Calculated properties

Q: What does r²SCAN on HSE06 geometries give for a palladium atom occupying a gallium lattice site (PdGa) in β-Ga2O3 [C2/m, no. 12] (charge -1, spin 1, on the Ga site with 6 O at a mean 2.00 Å, about Cs symmetry, nucleus: Pd with 6 O at 2.12 to 2.24 Å, part of the defect and with the most spin) (remark: transition-metal guests' couplings missed their lab check; the orbital term is left out, and may be large)?
A: The Fermi contact hyperfine coupling of ¹⁰⁵Pd is 113 MHz and the axial term (A∥ − a)/2 of the hyperfine interaction with the palladium-105 nucleus is 3.03 MHz.